Formula  Symmetry  System  Functional  Remark  Result
cubic LiPd2Sn  Fm-3m  -  RPBE + Boltzmann transport with electron-phonon scattering  the same calculation in r2SCAN missed its lab check; the lattice has imaginary phonons at 295 K in one or more functionals  intrinsic (phonon-limited) resistivity ρ at 295 K 10.2 uOhm cm; electron mean free path at 295 K, ρλ/ρph 8.46 nm
tetragonal HgCd2  I4/mmm  -  r2SCAN + Boltzmann transport with electron-phonon scattering  this method missed its lab check  a-axis phonon-limited resistivity at 295 K 13.9 uOhm cm; c-axis phonon-limited resistivity at 295 K 11.7 uOhm cm; 295 K lattice-scattering resistivity ρph (harmonic mean over the three principal axes) 13.1 uOhm cm; electron mean free path at 295 K, ρλ/ρph 8.34 nm
fluorite-type NbH2  Fm-3m  -  r2SCAN + Boltzmann transport with electron-phonon scattering  this method missed its lab check  intrinsic (phonon-limited) resistivity ρ at 295 K 12.9 uOhm cm; electron mean free path at 295 K, ρλ/ρph 6.32 nm
face-centered cubic Au  -  -  RPBE + Boltzmann transport with electron-phonon scattering  -  intrinsic (phonon-limited) resistivity ρ at 295 K 3.29 uOhm cm; electron mean free path at 295 K, ρλ/ρph 26.8 nm
orthorhombic Ru2Si  Pnma  -  r2SCAN + Boltzmann transport  this method missed its lab check; the mean free path is too short for Boltzmann transport to be reliable  a-axis phonon-limited resistivity at 295 K 57.5 uOhm cm; ρph along the b axis at 295 K 25.9 uOhm cm; c-axis phonon-limited resistivity at 295 K 46.3 uOhm cm; direction-averaged phonon-limited resistivity at 295 K 38.7 uOhm cm
C49 TiSi2  Cmcm  axes a < c < b  r2SCAN + Boltzmann transport with electron-phonon scattering  this method missed its lab check  a-axis phonon-limited resistivity at 295 K 13.8 uOhm cm; ρph along the b axis at 295 K 36.8 uOhm cm; c-axis phonon-limited resistivity at 295 K 13.0 uOhm cm; 295 K lattice-scattering resistivity ρph (harmonic mean over the three principal axes) 17.0 uOhm cm; electron mean free path at 295 K, ρλ/ρph 13.0 nm
Heusler MgNi2In  Fm-3m  -  r2SCAN with spin–orbit coupling + Boltzmann transport  the same calculation in r2SCAN missed its lab check  intrinsic (phonon-limited) resistivity ρ at 295 K 6.62 uOhm cm; intrinsic (phonon-limited) resistivity ρ at 373 K 8.48 uOhm cm; intrinsic (phonon-limited) resistivity ρ at 673 K 15.5 uOhm cm
CaAg2Ge2  I4/mmm  -  r2SCAN with spin–orbit coupling + Boltzmann transport  the same calculation in r2SCAN missed its lab check  a-axis phonon-limited resistivity at 295 K 14.1 uOhm cm; c-axis phonon-limited resistivity at 295 K 8.35 uOhm cm; direction-averaged phonon-limited resistivity at 295 K 11.5 uOhm cm
hexagonal Ti2AlN  P63/mmc  -  PBEsol + Boltzmann transport  the same calculation in r2SCAN missed its lab check  a-axis phonon-limited resistivity at 295 K 16.0 uOhm cm; c-axis phonon-limited resistivity at 295 K 21.8 uOhm cm; direction-averaged phonon-limited resistivity at 295 K 17.6 uOhm cm
tetragonal CaPd2P2  I4/mmm  -  r2SCAN + Boltzmann transport  this method missed its lab check  a-axis phonon-limited resistivity at 295 K 31.1 uOhm cm; c-axis phonon-limited resistivity at 295 K 11.6 uOhm cm; direction-averaged phonon-limited resistivity at 295 K 19.9 uOhm cm
hexagonal WRh3  P63/mmc  -  PBEsol + Boltzmann transport  the same calculation in r2SCAN missed its lab check  a-axis phonon-limited resistivity at 295 K 20.1 uOhm cm; c-axis phonon-limited resistivity at 295 K 16.7 uOhm cm; direction-averaged phonon-limited resistivity at 295 K 18.9 uOhm cm
MgCu4In  F-43m  -  r2SCAN + Boltzmann transport  this method missed its lab check  intrinsic (phonon-limited) resistivity ρ at 295 K 8.82 uOhm cm; intrinsic (phonon-limited) resistivity ρ at 373 K 11.3 uOhm cm; intrinsic (phonon-limited) resistivity ρ at 673 K 20.3 uOhm cm
hexagonal BaPt  P63/mmc  -  PBEsol + Boltzmann transport with electron-phonon scattering  the same calculation in r2SCAN missed its lab check  a-axis phonon-limited resistivity at 295 K 26.8 uOhm cm; c-axis phonon-limited resistivity at 295 K 29.8 uOhm cm; 295 K lattice-scattering resistivity ρph (harmonic mean over the three principal axes) 27.7 uOhm cm; electron mean free path at 295 K, ρλ/ρph 18.2 nm
D022 Al3Hf  I4/mmm  D022 structure  r2SCAN + Boltzmann transport  this method missed its lab check  a-axis phonon-limited resistivity at 295 K 9.10 uOhm cm; c-axis phonon-limited resistivity at 295 K 9.86 uOhm cm; direction-averaged phonon-limited resistivity at 295 K 9.34 uOhm cm
rutile-type IrO2  -  -  r2SCAN + Boltzmann transport with electron-phonon scattering  this method missed its lab check  a-axis phonon-limited resistivity at 295 K 7.18 uOhm cm; c-axis phonon-limited resistivity at 295 K 11.9 uOhm cm; 295 K lattice-scattering resistivity ρph (harmonic mean over the three principal axes) 8.27 uOhm cm; electron mean free path at 295 K, ρλ/ρph 14.3 nm
Ti2InC MAX phase  -  -  r2SCAN with spin–orbit coupling + Boltzmann transport  the same calculation in r2SCAN missed its lab check  a-axis phonon-limited resistivity at 295 K 8.61 uOhm cm; c-axis phonon-limited resistivity at 295 K 43.0 uOhm cm; direction-averaged phonon-limited resistivity at 295 K 11.7 uOhm cm